DFT results

According to GFN1-xTB (tight binding), PbSi3C2Ge2 (Cmm2) has an average DOS within approximately ±0.2 eV of the Fermi level of 0.257 states/eV per atom. At the MACE-MPA-0 (machine-learned potential) level, YSc2InN4 (I4/mmm) shows a bulk modulus K of 185 GPa.